{"formula": "ordered In₀.₅Al₀.₅S", "sg": "C2/m", "xc": "GGA-PBEsol", "mean density of states in a window of roughly ±0.2 eV centred on EF [states/eV per atom]": 0.060, "modulus of rigidity (Hill average) [GPa]": 17.80, "Young's modulus (Voigt–Reuss–Hill average) [GPa]": 44.07, "Poisson's ratio from the Hill-averaged bulk and shear moduli": 0.238, "longitudinal wave velocity of the polycrystalline aggregate [km/s]": 3.863, "polycrystalline shear wave velocity [km/s]": 2.266}
{"formula": "CLaSi₂W₂", "sg": "P4/mmm", "xc": "r2SCAN+SOC", "mean density of states in a window of roughly ±0.2 eV centred on EF [states/eV per atom]": 0.369}
{"formula": "AgAl₂BaSi", "sg": "Imm2", "case": "fixed BaMgAl₂Si cell", "xc": "GGA-PBEsol", "mean density of states in a window of roughly ±0.2 eV centred on EF [states/eV per atom]": 0.304}
{"formula": "AuCaCuLa", "sg": "Amm2", "xc": "WC", "mean density of states in a window of roughly ±0.2 eV centred on EF [states/eV per atom]": 0.745, "mean carrier speed at the Fermi energy [10⁵ m/s]": 3.884}
{"formula": "PdNiGe", "sg": "P4/nmm", "xc": "LDA", "mean density of states in a window of roughly ±0.2 eV centred on EF [states/eV per atom]": 0.170}
{"formula": "Co₄IrMn", "sg": "F-43m", "xc": "vdW-DF-cx", "mean density of states in a window of roughly ±0.2 eV centred on EF [states/eV per atom]": 0.950, "spin polarisation near the Fermi level [%]": -59.16, "maximum atom-resolved spin moment [μB]": 3.330}
{"formula": "stannous selenide (SnSe)", "sg": "P3m1", "case": "fixed GeSe cell", "xc": "rSCAN", "mean density of states in a window of roughly ±0.2 eV centred on EF [states/eV per atom]": 0.111}
{"formula": "Ba₂NbO₄", "sg": "I4/mmm", "xc": "optB86b-vdW", "mean density of states in a window of roughly ±0.2 eV centred on EF [states/eV per atom]": 0.430}
{"formula": "AuCu₄Zr", "sg": "F-43m", "xc": "r²SCAN", "mean density of states in a window of roughly ±0.2 eV centred on EF [states/eV per atom]": 0.526}
{"formula": "CuTiSn", "sg": "P63mc", "xc": "HSE06", "mean density of states in a window of roughly ±0.2 eV centred on EF [states/eV per atom]": 0.367}
{"formula": "HfMoSi2C4", "sg": "P3m1", "case": "+2% biaxial strain in the (0001) plane", "xc": "GGA-PBEsol", "remark": "doubtful: the average over energy may be far from the value at the Fermi level itself, and can even change the other way", "mean density of states in a window of roughly ±0.2 eV centred on EF [states/eV per atom]": 0.334}
{"formula": "beta1-trinickel silicide", "case": "[110]–[001] shear strain: +6.75%", "xc": "r²SCAN", "mean density of states in a window of roughly ±0.2 eV centred on EF [states/eV per atom]": 0.543, "mean carrier speed at the Fermi energy [10⁵ m/s]": 1.621, "strain energy per atom [meV atom⁻¹]": 22.17, "shear component of the stress tensor [GPa]": 10.14}
{"formula": "aluminium monoselenide (AlSe)", "sg": "Fm-3m", "case": "fixed InSe cell", "xc": "OFR2", "mean density of states in a window of roughly ±0.2 eV centred on EF [states/eV per atom]": 0.545, "mean carrier speed at the Fermi energy [10⁵ m/s]": 7.320}
{"formula": "MoS₄Zr", "sg": "R3m", "xc": "LDA", "mean density of states in a window of roughly ±0.2 eV centred on EF [states/eV per atom]": 0.321}
{"formula": "AgGeH₆Tl", "sg": "P312", "xc": "AM05", "mean density of states in a window of roughly ±0.2 eV centred on EF [states/eV per atom]": 0.100}
{"formula": "sodium ozonide (NaO₃)", "sg": "P2₁", "case": "ε_[001] = -0.5%, uniaxial", "xc": "HSE06", "remark": "doubtful: it relaxed to a cell whose proportions differ from the given one's by over 8%", "mean density of states in a window of roughly ±0.2 eV centred on EF [states/eV per atom]": 0.487, "strain energy per atom [meV atom⁻¹]": 0.013, "uniaxial stress (tension positive) [GPa]": -0.083}
{"formula": "Mo₂W", "sg": "Cmme", "case": "fixed NbMo₂ cell", "xc": "r2SCAN+SOC", "mean density of states in a window of roughly ±0.2 eV centred on EF [states/eV per atom]": 0.518}
{"formula": "Co₂NiTa", "sg": "P4/mmm", "xc": "WC", "mean density of states in a window of roughly ±0.2 eV centred on EF [states/eV per atom]": 0.635, "mean carrier speed at the Fermi energy [10⁵ m/s]": 2.361, "spin polarisation near the Fermi level [%]": -51.91, "maximum atom-resolved spin moment [μB]": 0.395}
{"formula": "vanadium(IV) selenide (VSe₂)", "sg": "P6₃mc", "xc": "HSE06+D3(BJ)", "mean density of states in a window of roughly ±0.2 eV centred on EF [states/eV per atom]": 0.212, "spin polarisation near the Fermi level [%]": 79.75, "maximum atom-resolved spin moment [μB]": 1.281}
{"formula": "GeTaW", "sg": "P4/nmm", "case": "fixed TaVGe cell", "xc": "BEEF-vdW", "mean density of states in a window of roughly ±0.2 eV centred on EF [states/eV per atom]": 0.555}
{"formula": "La₂LiSi₂Zn", "sg": "P-6m2", "case": "fixed La₂CuZnSi₂ cell", "xc": "AM05", "mean density of states in a window of roughly ±0.2 eV centred on EF [states/eV per atom]": 0.762}
{"formula": "CaCo₂Ge₂", "sg": "I4/mmm", "xc": "rev-vdW-DF2", "mean density of states in a window of roughly ±0.2 eV centred on EF [states/eV per atom]": 0.448}
{"formula": "CuIn₃Y", "sg": "I4mm", "xc": "r²SCAN", "mean density of states in a window of roughly ±0.2 eV centred on EF [states/eV per atom]": 0.209, "direction-averaged Drude plasma frequency [eV]": 4.049, "free-carrier plasma energy in the ab plane [eV]": 4.609, "ωp ∥ c [eV]": 2.590, "directionally averaged resistivity–mean free path product [10⁻¹⁶ Ω m²]": 27.85, "bulk resistivity × MFP, basal plane [10⁻¹⁶ Ω m²]": 22.23}
{"formula": "AlTa₂Zn", "sg": "Amm2", "case": "+1% biaxial strain parallel to (001)", "xc": "GGA-PBEsol", "mean density of states in a window of roughly ±0.2 eV centred on EF [states/eV per atom]": 0.474, "mean carrier speed at the Fermi energy [10⁵ m/s]": 3.874, "strain energy per atom [meV atom⁻¹]": 3.323, "⟨σ∥⟩ (tension positive) [GPa]": 3.291}
{"formula": "Au₄Sc", "sg": "I4/m", "case": "ε_[110] = +2.4%, uniaxial", "xc": "WC", "mean density of states in a window of roughly ±0.2 eV centred on EF [states/eV per atom]": 0.283}
{"formula": "Ag₃Co", "sg": "I4/mmm", "xc": "PBEsol+SOC", "remark": "not the ground state", "mean density of states in a window of roughly ±0.2 eV centred on EF [states/eV per atom]": 1.225, "maximum atom-resolved spin moment [μB]": 1.747, "maximum on-site orbital magnetic moment (absolute value) [μB]": 0.230}
{"formula": "N₄NbW₂Zr", "sg": "Pmm2", "xc": "AM05", "mean density of states in a window of roughly ±0.2 eV centred on EF [states/eV per atom]": 0.294}
{"formula": "CHf₂NZr", "sg": "R3m", "xc": "HISS", "mean density of states in a window of roughly ±0.2 eV centred on EF [states/eV per atom]": 0.427}
{"formula": "Ni5SiAs", "sg": "P4/mmm", "xc": "LDA", "mean density of states in a window of roughly ±0.2 eV centred on EF [states/eV per atom]": 0.576}
{"formula": "B5N3Sb2", "sg": "Imm2", "xc": "GGA-PBEsol", "mean density of states in a window of roughly ±0.2 eV centred on EF [states/eV per atom]": 0.151}
{"formula": "ZrIr2In", "sg": "Pmmm", "xc": "r2SCAN+SOC", "mean density of states in a window of roughly ±0.2 eV centred on EF [states/eV per atom]": 0.262, "mean carrier speed at the Fermi energy [10⁵ m/s]": 7.024}
{"formula": "K₂O₆RuTi", "sg": "Amm2", "xc": "GGA-PBEsol", "mean density of states in a window of roughly ±0.2 eV centred on EF [states/eV per atom]": 0.248, "modulus of rigidity (Hill average) [GPa]": 38.26, "Young's modulus (Voigt–Reuss–Hill average) [GPa]": 95.98, "Poisson's ratio from the Hill-averaged bulk and shear moduli": 0.254, "longitudinal wave velocity of the polycrystalline aggregate [km/s]": 5.533, "polycrystalline shear wave velocity [km/s]": 3.177}